Computed values

[DFT-r2SCAN] BaCa₂MgPd (P4/mmm, #123): electric field gradient (EFG) Vzz at barium nuclei = 0.80 ×10²¹ V/m², Ba quadrupolar asymmetry parameter ηQ = 0.00, Ba quadrupolar coupling constant CQ (absolute value) = 4.57 MHz, frequency of the uppermost Ba NQR line = 2.28 MHz, electric field gradient (EFG) Vzz at calcium nuclei = -4.72 ×10²¹ V/m², Ca quadrupolar asymmetry parameter ηQ = 0.01
[r2SCAN + SOC] Ni₉GaSi₂ (P4/mmm, #123): magnetocrystalline anisotropy constant = 0.045 MJ/m³, magnetic anisotropy energy (MAE) = 0.0040 meV per magnetic atom
[r2SCAN + SOC] MnSnGeCl₆ (P3̄1c, #163): orbital moment of Mn for c-axis magnetisation = 0.005 Bohr magnetons, Mn orbital moment for magnetization along [1 1̄ 0] = 0.005 Bohr magnetons
[r2SCAN with HSE06 band edges] Rb₂MoO₂F₄ (Ama2, #40), O vacancy (remark: further charges may be stable): unpaired electron number in the q = 0 state = 2
[r2SCAN with HSE06 band edges] bixbyite In2O3 (Ia-3), Sn on In's site, site 8a at 0 0 0 (remark: further charges may be stable; Its formation energy is below zero at every Fermi level, so either the crystal takes up this defect in bulk, or a competing phase that would limit it isn't listed): (1+/0) level relative to the valence band maximum = 2.57 eV
[HSE06 + SOC] Sb₃SeS₃ (P1̄, #2): undoped Seebeck coefficient along the third-best conducting direction at room temperature = 19 μV/K
[DFT-r2SCAN] HfIrPtCu (Pmmm, #47): Ir quadrupolar coupling constant CQ (absolute value) = 372 MHz, frequency of the uppermost Ir NQR line = 201 MHz, electric field gradient (EFG) Vzz at platinum nuclei = 23.0 ×10²¹ V/m², Pt quadrupolar asymmetry parameter ηQ = 0.01
[r2SCAN with HSE06 band edges] wurtzite-derived Zn₃WN₄, interstitial Zn, at the chemical potentials of the host's decomposition phases (remark: further charges may be stable): formation energy in the +2 charge state with the Fermi level at the valence band maximum = -0.90 eV
[HSE06 + SOC] monoclinic NiP2 (C2/c): intrinsic Seebeck coefficient at 600 K with DOS scattering = -556 μV/K, intrinsic Seebeck coefficient at 900 K with DOS scattering = -445 μV/K
[DFT-r2SCAN] CrAl₈ (I4/mmm, #139): G = 25.7 GPa, elastic modulus (E) = 70.6 GPa, universal anisotropy factor AU = 1.5
[DFT-r2SCAN] Rb₂BaOs₂O₇ (I4/mmm, #139): electric field gradient (EFG) Vzz at osmium nuclei = -17.8 ×10²¹ V/m², Os quadrupolar asymmetry parameter ηQ = 0.00, Os quadrupolar coupling constant CQ (absolute value) = 370 MHz, frequency of the uppermost Os NQR line = 185 MHz
[DFT-r2SCAN] Y2IrSn (P4/mmm): electric field gradient (EFG) Vzz at iridium nuclei = 8.51 ×10²¹ V/m², Ir quadrupolar asymmetry parameter ηQ = 0.00, Ir quadrupolar coupling constant CQ (absolute value) = 168 MHz, frequency of the uppermost Ir NQR line = 83.9 MHz
[DFT-r2SCAN] Sc₂(HPO₃)₃ (P6₃/m, #176), temperature: 300 K: κL ∥ a (within one 100 nm grain) = 0.91 W/(m K), intragranular κ_lat along the b axis (grain size 100 nm) = 0.91 W/(m K), lattice thermal conductivity along the c axis within a single 100 nm grain = 3.9 W/(m K)
[DFT-r2SCAN] Ir₂PdZn₄ (I4/mmm, #139): electric field gradient (EFG) Vzz at iridium nuclei = -18.9 ×10²¹ V/m², Ir quadrupolar asymmetry parameter ηQ = 0.50, Ir quadrupolar coupling constant CQ (absolute value) = 372 MHz, frequency of the uppermost Ir NQR line = 194 MHz
[DFT-r2SCAN] CdPtPuO₆ (P3̄1c, #163): calculated energy gap including spin-orbit interaction = 0.54 eV
[r2SCAN + SOC] Ni₅PtZn₂ (Cmmm, #65): magnetocrystalline anisotropy constant = 0.073 MJ/m³, magnetic anisotropy energy (MAE) = 0.0086 meV per magnetic atom
[r2SCAN with HSE06 band edges] Ca₄TiN₄ (P1̄, #2), S-on-N substitution, 2i site, fractional coordinates 0.12, 0.17, 0.57, growth regime where this defect forms most readily (remark: further charges may be stable): formation energy in the +1 charge state with the Fermi level at the valence band maximum = -0.54 eV
[DFT-r2SCAN] PtCu₅Au₂ (I4/mmm, #139): electric field gradient (EFG) Vzz at platinum nuclei = 1.51 ×10²¹ V/m², Pt quadrupolar asymmetry parameter ηQ = 0.00, electric field gradient (EFG) Vzz at gold nuclei = 9.85 ×10²¹ V/m², Au quadrupolar asymmetry parameter ηQ = 0.00, Au quadrupolar coupling constant CQ (absolute value) = 130 MHz, frequency of the uppermost Au NQR line = 65.1 MHz
[r2SCAN + SOC] NiRh₃Zn₂ (Cmmm, #65): magnetocrystalline anisotropy constant = 0.29 MJ/m³, magnetic anisotropy energy (MAE) = 0.14 meV per magnetic atom, μ₀H_a = 2.1 T, magnetic hardness parameter √(K/(μ₀M_s²)) = 1.70, theoretical limit of the magnetic energy product (BH)_max = 25 kJ/m³
[DFT-r2SCAN] ZrIrCu₂ (I4/mmm, #139), 193Ir nuclear gamma resonance (NGR) spectrum: quadrupole splitting ΔEQ of Ir = -4.72 mm/s, electric field gradient (EFG) Vzz at iridium nuclei = -30.6 ×10²¹ V/m², Ir quadrupolar asymmetry parameter ηQ = 0.00
[r2SCAN+rVV10] Ag₂Ga₂TeSe₃ (C2, #5): rms atomic displacement of silver per Cartesian direction at 0 K = 0.055 Å, rms atomic displacement of gallium per Cartesian direction at 0 K = 0.046 Å, rms atomic displacement of tellurium per Cartesian direction at 0 K = 0.042 Å, rms atomic displacement of selenium per Cartesian direction at 0 K = 0.046 Å
[r2SCAN + SOC] Cr₂NiRh (P4/mmm, #123): orbital moment of Cr for c-axis magnetisation = -0.009 Bohr magnetons, Cr orbital moment for magnetization along the a axis = 0.000 Bohr magnetons
[GW (G₀W₀@r2SCAN)] LaCuS₂ (P2₁/c, #14): calculated lowest direct bandgap = 2.24 eV, calculated energy gap including spin-orbit interaction = 2.24 eV, calculated smallest direct gap including spin–orbit coupling (SOC) = 2.24 eV
[r2SCAN+rVV10] film of Ti₂AlN(0001) [P6₃/mmc] on B₄C(010) [Cm] (remark: this method failed a lab check: work of separation): interfacial work of separation = 4.39 J/m^2